First-principles data

[RPBE] diffusion of the interstitial B along the Σ5 (310)[001] symmetric tilt grain boundary in L12 Al3Sc (remark: not checked against measurements): defect formation energy at the boundary minus that of the same defect in bulk Al3Sc = -0.92 eV